Computed values

Crystal	Symmetry	observed	Method	Calculated energy band gap [eV]
Rb3Ge2Br7	P2_1/c	-	HSE06 hybrid DFT	3.62
C8H12HgN2S2	C2/c	-	r2SCAN+rVV10	2.48
GaSe2	P-1	-	GW (G0W0 from r2SCAN)	1.77
Ag2InPaI8	P-1	-	r2SCAN+rVV10	0.54
Sr2FeTiO6	Fm-3m	-	HSE06 hybrid DFT	0.00
TiTaNbRh	P4mm	-	r2SCAN meta-GGA	0.00
C6H4CuN6O2	P2_1/m	-	HSE06 hybrid DFT	3.91
Ag2SnCl6	R-3	-	r2SCAN+rVV10	2.21
FeGaAl	Pmmm	-	HSE06 hybrid DFT	0.00
TlReF6	C2/m	-	r2SCAN meta-GGA	0.39
AcInIO6	P312	-	r2SCAN meta-GGA	0.00
LaPdAs	P-6m2	-	HSE06 hybrid DFT	0.00
Ca2Mn2P2N	C2/m	-	HSE06 hybrid DFT	0.00
Al2Se5	C2/m	-	HSE06 hybrid DFT	2.06
Ce2YSc3P6	C2/m	-	HSE06 hybrid DFT	0.00
α-zinc thioaluminate	-	band gap 3.42 eV (spinel)	GW (G0W0 from r2SCAN)	3.98
CaRh2Zn3	P6/mmm	-	r2SCAN meta-GGA	0.00
TlAcSn2Cl8	P-1	-	r2SCAN+rVV10	3.07
Sc4Sb2AsP	P2/m	-	HSE06 hybrid DFT	0.00
Ba8Sb4H2O	I4/mmm	-	HSE06 hybrid DFT	1.14
Ga2SbSe4	P4/nnc	-	HSE06 hybrid DFT	2.48
BiRhGeO6	P-31c	-	HSE06 hybrid DFT	0.55
TaNb3Se8	Pm	-	HSE06 hybrid DFT	0.61
SrHTe	R3m	-	HSE06 hybrid DFT	3.08